[DFT-PBEsol] orthorhombic Ti2SSeTe2 in Imm2: density = 5.311 g/cm³, mean distance to the nearest neighbour = 2.520 Å, lattice constant a = 3.431 Å, lattice constant b = 11.76 Å, lattice constant c = 7.160 Å, mean distance from the Ti site to its 4 nearest neighbours = 2.506 Å
[mBEEF] Hf2SnS6 in C2/m: hole mass (harmonic mean over directions) = 0.988 m_e
[DFT-PBEsol] LiY4Zn2Al in R-3m: volume = 22.6 Å³/atom
[DFT (r2SCAN)] tetragonal Ga3Y4Ag in P4/mmm: energy of formation = -0.61 eV/atom
[DD-RSH-CAM] monoclinic SrC2N2Se2 in C2/c, lattice parameters set to CaC2N2Se2 values: calculated smallest direct gap = 5.461 eV
[DFT-PBEsol] tetragonal W3Hf2Ta in P4/mmm: lowest optical phonon at the zone centre (negative if imaginary) = 58.35 cm⁻¹
[AM05] cubic Cu4ZnZr in F-43m: volume = 13.4 Å³/atom
[HSE06+BSE] Cs2KAlCl6 in Fm-3m: binding energy of the lowest direct exciton = 1.119 eV, refractive index at 589 nm with excitons = 1.780